DFT results

## monoclinic Dy2MgTiO6 (space group P21/c)
r2SCAN0 results
mean atomic volume: 11.1 Å^3/atom

## orthorhombic Mn2CoGe (space group Imm2)
DFT (r2SCAN) results
mean atomic volume: 13.1 Å^3/atom

## orthorhombic Hf5C4N (space group Immm)
DFT (r2SCAN) results
mean atomic volume: 12.3 Å^3/atom

## monoclinic Cu2ZnGeSeS3 (space group Cm)
r2SCAN+rVV10 results
mean atomic volume: 19.0 Å^3/atom

## hexagonal Ce2Ir12Si7 (space group P-6)
DFT (r2SCAN) results
mean atomic volume: 15.1 Å^3/atom

## orthorhombic ZrNiGe (space group Pnma)
DFT (r2SCAN) results
mean atomic volume: 15.5 Å^3/atom

## orthorhombic Sc5Sn2Bi2 (space group Cmce)
r2SCAN+rVV10 results
mean atomic volume: 24.5 Å^3/atom

## orthorhombic zirconium monogermanide (space group Cmcm), nonmagnetic calculation
DFT (r2SCAN) results
mean atomic volume: 18.8 Å^3/atom